First-principles data

MoCr2Pt8 (C2/m) | r²SCAN | Cr quadrupolar coupling magnitude 4.72 MHz | highest nuclear quadrupole resonance frequency of chromium 2.46 MHz
C$_{28}$H$_{22}$Cl$_{2}$N$_{4}$O$_{8}$Re$_{2}$ (P$\bar{1}$, No. 2) | r2SCAN+rVV10 | Cl quadrupolar coupling magnitude 26.8 MHz | highest nuclear quadrupole resonance frequency of chlorine 13.4 MHz